Calculated properties

PBEsol+D3 gives Cd4Se3O in P-43m an energy relative to the composition-weighted average of CdSe and CdO in their F-43m forms of 53.49 meV atom⁻¹. PBEsol+D3 predicts that Cd2SeO in P-4m2 (remark: doubtful: the cell and its end members may not have kept one structure) has an energy relative to the composition-weighted average of CdSe and CdO in their F-43m forms of 72.97 meV atom⁻¹.